Simulation summary

ZrAl₈C₇ (space group R3̄m) by DFT-r2SCAN -> surface energy γ of the lowest-energy face in its most stable termination 1.23 J/m2, WF of the most easily formed facet in its most stable termination 4.11 eV
Sc₃CO₂ (space group Cmcm) by DFT-r2SCAN -> surface energy γ of the lowest-energy face in its most stable termination 1.43 J/m2, WF of the most easily formed facet in its most stable termination 2.32 eV
BaLa₃Ac₂Sb₂Te₄ (space group P4/mmm) by r2SCAN+rVV10 -> surface energy γ of the lowest-energy face in its most stable termination 0.42 J/m2, WF of the most easily formed facet in its most stable termination 1.99 eV
CaY₂HfCON₂ (space group P4/nmm) by DFT-r2SCAN -> surface energy γ of the lowest-energy face in its most stable termination 0.71 J/m2, WF of the most easily formed facet in its most stable termination 1.29 eV